First-principles data

| Crystal | Symmetry | Theory | Remark | Energy relative to the Cmc21 phase [meV per atom] |
|---|---|---|---|---|
| orthorhombic SnO | Pmn2₁ | MACE-MPA-0 (machine-learned potential) | doubtful: it includes the strain energy of another functional's geometry | -43.78 |
| BiPd | P21/c | revPBE | doubtful: it includes the strain energy of another functional's geometry | -3.39 |